Simulation summary

gas-phase DEA channel AlCl₂(AsH₃) + e⁻ → AlCl₂⁻ + AsH₃ by ωB97M-V//ωB97X-D3(BJ) (remark: not checked against measurements) => thermochemical threshold at 0 K -2.08 eV